With PBEsol, we obtain for the (11-20) face of CdZn<sub>2</sub>SeTe<sub>2</sub> [No. 156] (8.5 Å thick film) an EA of 3.79 eV.
Calculations on Ge3SSeTe(010) surface [#8] (6.0 Å film) with PBE yield an EA of 4.35 eV.
With LDA, we obtain for the (11-20) surface of CdZnTe2 [P3m1] (8.8 Å film) an EA of 3.56 eV.
Calculations on the (100) surface of LaSi2NbO8 [I-4m2] (10.4 Å film) with PBE yield an EA of 4.52 eV.
Calculations on the (11-20) face of w-BN [No. 186] (12.7 Å thick film) with TPSS yield an EA of 2.50 eV. In experiments on BN (cubic, F-43m), the electron affinity is -0.3 eV.
With PBEsol, we obtain for the (11-20) surface of ZnSnAsSb [R3m] (4.3 Å film) an EA of 4.27 eV.
Calculations on the (100) face of Al<sub>2</sub>PAs [No. 31] (9.9 Å thick film) with PBEsol yield an EA of 4.74 eV.
Calculations on a 2D sheet of SiH [No. 164] (N = 4 layers) with PBEsol+D3 yield an EA of 3.06 eV.
With LDA, we obtain for the (11-20) face of In<sub>5</sub>P<sub>4</sub>As [No. 160] (8.5 Å thick film) an EA of 4.17 eV.
With HSEsol, we obtain for the (110) face of InN [No. 216] (5.4 Å thick film) an EA of 4.60 eV. As measured, InN (P63mc) has an electron affinity of 5.8 eV.
Calculations on a sheet of GeSb2Se2Te2 [R3m] (2 layers) with TPSS (remark: doubtful) yield an EA of 4.61 eV.
With r2SCAN+D4, we obtain for the (110) face of ZnTe (8.7 Å thick film) an EA of 3.07 eV. In experiments on ZnTe (F-43m), the electron affinity is 3.5 eV (300 K).
Calculations on the (110) surface of KF [Fm-3m] (5.6 Å film) with HSE06@PBE yield an EA of 0.88 eV.
Calculations on the (100) face of LiBGeO<sub>4</sub> [No. 82] (6.8 Å thick film) with HSE06 yield an EA of 2.67 eV.
Calculations on the (001) face of RbLiF<sub>2</sub> [No. 15] (3.9 Å thick film) with PBE yield an EA of 1.04 eV.
With r2SCAN, we obtain for a sheet of Ge3H (with Cl for the outermost H) an EA of 5.47 eV.
Calculations on the (010) face of SiO<sub>2</sub> [No. 9] (13.2 Å thick film) with PBE+D3(BJ) yield an EA of 4.95 eV. Experimentally, SiO2 (amorphous) has an electron affinity of 0.9 eV (298 K).
Calculations on a 2D sheet of alpha-SnO [No. 129] (1-layer-thick film) with PBE+D3(BJ) yield an EA of 2.37 eV. Measurements on SnO (P4/nmm) find an electron affinity of 3.8 eV (printed film about 4 nm thick, UPS).
With r2SCAN, we obtain for the (001) face of CsGaS<sub>2</sub>-mC16 [No. 15] (16.6 Å thick film) an EA of 2.38 eV.
Calculations on the (001) face of ZnAs [No. 61] (7.6 Å thick film) with r2SCAN yield an EA of 3.83 eV.
With PBE+D3(BJ), we obtain for a 2D sheet of 4H-PbI<sub>2</sub> [No. 186] (N = 3 layers) an EA of 3.82 eV.
Calculations on the (110) face of half-Heusler YNiBi (9.0 Å thick film) with PBEsol yield an EA of 3.22 eV.
Calculations on a 2D sheet of HfSSe [No. 11] (N = 2 layers) with rev-vdW-DF2 yield an EA of 5.22 eV.
Calculations on the (001) face of Ge<sub>4</sub>Si [No. 12] (H-capped slab of thickness 11.0 Å) with HSE06@PBE yield an EA of 3.28 eV.